Computed values

Q: What does r2SCAN+rVV10 give for atomic F adsorbed on W(110), with half a layer of O in threefold hollows (2×1) (coverage 0.88 per nm²)?
A: The shortest F-W bond length between adsorbate and surface is 2.08 angstrom.